Simulation summary

crystal & symmetry & system & theory & remark & result \\
\hline
second transition state in the aqueous cleavage of the Si-O bond of Si(NHSiH3)2(OH)-OSiH3 (a cluster model of silicon oxynitride) by acid hydrolysis with H3O⁺ & - & 3 further explicit waters, etchant at 1 mol/L, associative path; at this point: 3 H transfers & ωB97M-V/SMD//B3LYP-D4 & - & WBI of the Si–O bond to the leaving group 0.67; central Si atomic charge (IAO) 1.80 e; IAO charge on the leaving O -1.01 e \\
GaN & - & scandium-for-gallium substitution (ScGa), uncharged defects, concentration 1×10^20 cm^-3 & r2SCAN + T-matrix and Boltzmann transport & this method missed its lab check & mean phonon-defect scattering rate at 1 THz (force-constant perturbation only) 0.065 ns⁻¹; mean phonon-defect scattering rate at 1.5 THz (force-constant perturbation only) 0.33 ns⁻¹; mean phonon-defect scattering rate at 2 THz (force-constant perturbation only) 1.1 ns⁻¹; mean phonon-defect scattering rate at 3 THz (force-constant perturbation only) 7.1 ns⁻¹; mean phonon-defect scattering rate at 4 THz (force-constant perturbation only) 38 ns⁻¹; mean phonon-defect scattering rate at 6 THz (force-constant perturbation only) 9.2 ns⁻¹ \\
Σ3(55$\bar{1}$)/(117)[1$\bar{1}$0] asymmetric tilt GB in diamond cubic C & - & - & r2SCAN & not checked against measurements; the boundary was relaxed in a higher electronic state & W$_{sep}$ (to plain, relaxed crystal faces) 7.87 J m-2 \\
a-In-Ga-Zn-O (In:Ga:Zn = 1:1:4) containing an F_i defect & - & charge -1, as a fluoride ion, with F bonded to Zn at 2.02 Å, Zn at 2.07 Å, In at 2.23 Å & r2SCAN & a learned potential made the glass & highest harmonic LVM wavenumber of the defect in a rigid host 375 cm-1; Bader charge on that F atom -0.80 e \\
Mo self-diffusion along the Σ11 (332)[1-10] symmetric tilt grain boundary in bcc Mo & - & - & PBEsol & the same calculation in r2SCAN missed its lab check & Q = E$_f$ + E$_m$ along [1$\bar{1}$0] (E$_f$ = 0 if no defect must form) 3.01 eV; Q = E$_f$ + E$_m$ along [11$\bar{3}$] (E$_f$ = 0 if no defect must form) 2.70 eV; activation energy in the easiest direction minus the bulk value -1.52 eV \\
MgO(100)-supported Mo_4 cluster (bare support) & - & unreacted with the surface & rev-vdW-DF2 & the same calculation in r2SCAN+rVV10 missed its lab check; the heaped form may be barely stable, or a saddle & energy of the heaped or upright form less the flat-lying form 0.59 eV \\
regular Al-O bond near the interface of amorphous Al2O3 on β-Ga2O3(-201) & - & 1.7 Å into the amorphous Al2O3 from interface 1, total charge 0, reaction: among the atoms of Al-O + H2, a step that breaks Al-O and forms Al-H & r2SCAN & one path at one site in one model; an end point may not be fully relaxed; the path dips below its start; not checked against measurements & ΔE = E$_{final}$ − E$_{initial}$ -0.19 eV \\
W in place of one Ni atom 5.0 Å below the Ni/Si-terminated NiSi(010) surface & - & axes b < a < c & BEEF-vdW on rescaled rev-vdW-DF2 geometries & the same calculation in rev-vdW-DF2 missed its lab check on pure metals & W-on-Ni substitutional formation energy E$_{form}$ with chemical potentials from the elemental solids (Ni ferromagnetic) 2.08 eV \\
layered hexagonal (held flat) Al0.83Sc0.17N with Ga on 8.33% of the cation sites & - & stress-free, one quasi-random Al36Sc8Ga4N48 cell & r2SCAN+rVV10 & - & effective CN of N 4.6; mean bond distance of N to its bonded neighbours 1.982 Å \\
gas-phase reaction Zr(iBu)(NMe2)3 → ZrH(NMe2)3 + Me2C=CH2 & - & - & PBE0-D3(BJ) & not checked against measurements & 298 K reaction enthalpy 108.2 kJ mol⁻¹; reaction entropy change at 298 K, 1 bar 170 J/(mol K) \\
lone rhodium adatom at a B step on Rh(111) whose edge has tantalum in every second site & - & - & PBEsol & the added element's arrangement is assumed & relative energy of the lower-edge step site (terrace = 0) -1.300 eV \\
CH$_3$NCCH$_2$ on Ru(10$\bar{1}$1) & - & - & optB88-vdW//rev-vdW-DF2 & the same calculation in rev-vdW-DF2 missed its lab check on binding energies & free energy of adsorption with harmonic vibrational contributions at 200 °C and 10 Pa -1.93 eV; free energy of adsorption with harmonic vibrational contributions at 300 °C and 10 Pa -1.63 eV; free energy of adsorption with harmonic vibrational contributions at 400 °C and 10 Pa -1.34 eV \\
Ga(CH$_3$)$_3$ + OH → Ga(CH$_2$)(CH$_3$)$_2$ + H$_2$O (abstraction, gas phase) & - & - & ωB97M-V//ωB97X-D3(BJ) & this method missed its lab check on activation energies & ΔH‡ (298 K, doublet path, vs. separated reactants) -51.2 kJ mol⁻¹ \\
β-Ga2O3 (C2/m) with Al on 1.67% of the Ga sites (6.3×10²⁰ cm⁻³) & - & periodic array of neutral dopants, site beside 6 O, at the undoped r2SCAN lattice, site symmetry m & r2SCAN & not checked against measurements; another form is close in energy, and other methods may prefer it & interatomic distance from Al averaged over its first nearest neighbors (1NN) 1.932 Å; minimum nearest-neighbour distance of Al 1.877 Å; maximum nearest-neighbour distance of Al 2.000 Å; distance of Al from the ideal lattice position 0.02 Å; mean undoped-host bond length at the substitution site 1.998 Å; ⟨Δa/a⟩ expected on full cell relaxation -0.077 % \\
Σ35 (513)[11-2] symmetric tilt grain boundary in fcc Ir & - & - & r2SCAN & this method missed its lab check & grain boundary energy 1.643 J m-2; excess volume per unit area 0.37 Å \\
amorphous Ga-Zn oxide (Ga:Zn = 1:5) & - & Zn atom (neighbours O at 1.91, 1.91 and 1.95 Å; nearest metal Zn at 2.82 Å; 2.28 Å from the defect) at an O vacancy (charge +2; the missing O was bonded to 1 Ga and 2 Zn; nearest metals Zn at 2.3 Å, Zn at 2.6 Å, Zn at 2.7 Å, Zn at 2.7 Å and Ga at 3.1 Å) & r2SCAN & not checked against measurements; a learned potential made the glass; includes a lasting rearrangement of the glass; without the cell's charged background, about 0.2 eV higher per unit of positive charge; with the core hole its sign may differ & initial-state ΔBE(Zn 1s) vs. the Zn mean in the defect-free film 0.63 eV; Zn 1s binding energy shift without final-state effects, relative to the same atom in the absence of the defect 1.18 eV \\
a Si dangling bond (backed by three C) near the interface of nitrided SiO2 on the polar faces of 4H-SiC & - & 0.7 Å into the 4H-SiC from interface 1, the Si face, (0001), of 4H-SiC against nitrided SiO2, total charge 0, reaction: Si• + HF → Si-F + H & LC-ωPBE & one path at one site in one model; not checked against measurements & TS energy referenced to the separated reactants, neutral dangling bond and gas-phase HF 1.17 eV; E(separated products) − E(separated reactants) -0.61 eV \\
pair of neutral V and Cs atoms in vacuum & - & lowest electronic state found, classical scattering, repulsive part of the potential, vs. center-of-mass energy & scalar-relativistic LDA & not checked against measurements & MTCS at 100 eV 4.68 Å²; MTCS at 300 eV 2.87 Å²; MTCS at 1000 eV 1.49 Å²; MTCS at 3000 eV 0.772 Å² \\
Y2Ir3Ge5 & Ibam & r2SCAN structure, axes c < a < b & HSE06 + Boltzmann transport with a constant mean free path & the same calculation in r2SCAN missed its lab check & effective carrier density derived from the magnitude of the averaged Hall coefficient at 295 K 1.75 ×10²² cm⁻³; ratio of Hall mobility to mean free path (in nm) at 295 K 1.19 cm² V⁻¹ s⁻¹ \\
HfO$_2$ on SiO$_2$ (both amorphous) & - & Si atom (bonded to 3 O at 1.71 to 1.87 Å; 1.6 Å from the defect's centre; 2.1 Å into the amorphous SiO2 from the interface) at an O vacancy (charge -2; 3.1 Å into the amorphous SiO2 from the interface) in a stack & HSE06 & one small model of the interface & ground-state IAO charge of Si 0.81 e \\
electron-attachment-induced NH$_2$ loss from gas-phase HfCl$_3$(NH$_2$) giving HfCl$_3$⁻ & - & - & CCSD(T)//ωB97X-D3(BJ) & not checked against measurements & E$_{th}$ (thermochemical, 0 K) 3.18 eV \\
β-Si$_3$N$_4$ & - & oxygen–oxygen complex (O$_{\mathrm{N}}$–O$_{\mathrm{i}}$), charge 0, spin 1/2, on the N site with 3 Si at a mean 1.73 Å, about Cs symmetry, nucleus: N with 3 Si at 1.74 Å, 2.63 Å from the atom with the most spin & PBEsol on HSE06 geometries & - & ¹⁴N isotropic hyperfine coupling constant 0.25 MHz; dipolar hyperfine coupling T of ¹⁴N (A∥ = A$_{iso}$ + 2T) 1.26 MHz; quadrupolar coupling constant C$_Q$ for nitrogen-14 -2.42 MHz; spin density integrated over the atom's Voronoi cell 0.021 electrons \\
non-crystalline SiC hydrogenated to 42 at.% H (cell formula Si$_{40}$C$_{44}$H$_{60}$) & - & reaction Si-H + H2O → Si-OH + H2 of one molecule with one Si-H bond, at one 1.49 Å bond picked for a low transition state, with the attacked Si bonded to H at 1.49, C at 1.85, C at 1.93 and C at 1.97 Å, and the leaving H to 1 Si, before the molecule comes & r2SCAN+rVV10 & the glass is a bond-switching model & q$_{Bader}$(attacked Si) 2.66 e; AIM charge on the departing hydrogen atom -0.67 e \\
ZnInGaO$_4$ & R3m & aluminum-for-indium substitution (AlIn), ordered structure, neutral charge state, defect concentration 1×10²⁰ cm⁻³ & r2SCAN + T-matrix and Boltzmann transport & this method missed its lab check; the real, disordered material conducts heat much less well & mean phonon-defect scattering rate τ⁻¹ at 0.5 THz from the mass perturbation V$_M$ alone 0.0087 ns⁻¹; mean phonon-defect scattering rate τ⁻¹ at 1 THz from the mass perturbation V$_M$ alone 0.13 ns⁻¹; mean phonon-defect scattering rate τ⁻¹ at 1.5 THz from the mass perturbation V$_M$ alone 0.64 ns⁻¹; mean phonon-defect scattering rate τ⁻¹ at 2 THz from the mass perturbation V$_M$ alone 1.4 ns⁻¹; mean phonon-defect scattering rate τ⁻¹ at 3 THz from the mass perturbation V$_M$ alone 12 ns⁻¹; mean phonon-defect scattering rate τ⁻¹ at 4 THz from the mass perturbation V$_M$ alone 25 ns⁻¹ \\
H$_2$O* → OH* + H* on C49 TiSi$_2$(021) (Si-terminated, a < c < b setting) & - & - & rev-vdW-DF2 & not checked against measurements & surface reaction energy ΔE, each adsorbate in its own cell -1.35 eV \\
β-Ga2O3 & C2/m & Cr on Ga's site, octahedral Ga site, neutral, 3 unpaired electrons, 1e20 defects/cm³, averaged over directions & PBEsol (partly with r2SCAN force constants) + T-matrix and Boltzmann transport & the same calculation in r2SCAN missed its lab check; leaves out scattering by the defect's spin or reorientation & κ$_{lat}$ at 300 K with the defects modeled as pure mass disorder 16.9 W m-1 K-1; lattice thermal conductivity at 300 K with defect scattering from force-constant changes only 16.7 W m-1 K-1 \\
alpha-Al2O3 & R-3c & vacancy of Al, charge -1, spin 1, about C1 symmetry, nucleus: O with 4 Al at 1.85 to 2.08 Å, 2.3 Å from the atom with the most spin, mean of 2 alike & r2SCAN on HSE06 geometries & - & nuclear quadrupole coupling constant of ¹⁷O 3.19 MHz; spin density integrated over the atom's Voronoi cell 0.130 electrons \\
YRuGa3 & Pm-3m & r2SCAN structure & r2SCAN & - & ρλ at constant λ 21.6 ×10⁻¹⁶ Ω m² \\
porous organosilicate glass (SiCOH) with a CH3:Si ratio of 2:3 (Si$_{27}$C$_{18}$O$_{45}$H$_{54}$ model) & - & reaction Si-O + HBr → Si-Br + H-O of one molecule with one Si-O bond, a single typical 1.62 Å bond between the attacked Si (bound to 4 O) and the leaving O (bound to 2 Si, bond angle 141°) & r2SCAN+rVV10 & the glass is a bond-switching model; rough, as the saddle's unstable mode wasn't resolved & ZPE correction to the barrier measured from the separated reactants (free gas and empty glass) 0.12 eV \\
W(100) without adsorbates & - & one impact of a neutral 8 eV He atom, incident along the normal, on a line that passes 0.19 Å from W 1.5 Å below the top and 0.21 Å from W 4.7 Å below the top, slab at 0 K, depths below the host's highest atom, negative above it & r2SCAN molecular dynamics & one trajectory, not a mean & potential energy change at 87.5 fs 0.42 eV \\
amorphous In-Ga-Zn-O (In:Ga:Zn = 1:3:2) & - & O atom (bonded to 3 Ga; 3.73 Å from the defect) at interstitial H (charge +1; as a hydroxyl; nearest metals Ga at 2.5 Å, In at 2.6 Å, Zn at 2.7 Å, Ga at 2.9 Å and Ga at 3.3 Å) & r2SCAN & not checked against measurements; a learned potential made the glass; without the cell's charged background, about 0.2 eV higher per unit of positive charge; with the core hole its sign may differ & initial-state ΔBE(O 1s) vs. the O mean in the defect-free film 0.12 eV; O 1s binding energy shift without final-state effects, relative to the same atom in the absence of the defect 0.18 eV \\
gaseous GeHI2 & - & name: diiodogermyl radical & ωB97X-D3(BJ) & - & harmonic frequency 1 of 6 (lowest to highest) 70 cm-1; harmonic frequency 2 of 6 (lowest to highest) 245 cm-1; harmonic frequency 3 of 6 (lowest to highest) 286 cm-1; harmonic frequency 4 of 6 (lowest to highest) 531 cm-1; harmonic frequency 5 of 6 (lowest to highest) 643 cm-1; harmonic frequency 6 of 6 (lowest to highest) 2085 cm-1 \\